DFT results

We ran r2SCAN ΔSCF on r2SCAN+rVV10 geometries on a Si atom (in a molecule with no bond to the surface; bonded to 2 H and 2 N) of intact adsorbed SiH2(NEt2)2 on β-Si3N4(0001) (6.0 NH2/nm², 6.0 NH/nm²) (coverage 0.67 per nm²) (remark: not checked against measurements) and found that its ΔEB Si 2p3/2 relative to SiH2(NEt2)2 in the gas phase, Si with 2 H and 2 N neighbours is -0.69 eV, its initial-state part of the Si 2p3/2 shift (relative to Si bonded to 2 H and 2 N in gaseous SiH2(NEt2)2) is 0.07 eV and its final-state (screening) part of the Si 2p3/2 shift (relative to Si bonded to 2 H and 2 N in gaseous SiH2(NEt2)2) is -0.76 eV.